Si(111):F (1 F per top Si), etch step (*Si)3SiF + HCl(g) → (*Si)2SiClF + *SiH (HCl breaking the Si-Si back bond), periodic slab with a lateral area of 1.15 nm²
functional: r2SCAN+rVV10
Si-Cl distance at the transition state (a bond that the reaction forms): 2.33 Å
Si-H distance at the transition state (a bond that the reaction forms): 1.84 Å
Cl-H distance at the transition state (a bond that the reaction breaks): 1.46 Å
Si-Si distance at the transition state (a bond that the reaction breaks): 2.77 Å
lower bound on the transition state's imaginary frequency: 682 cm-1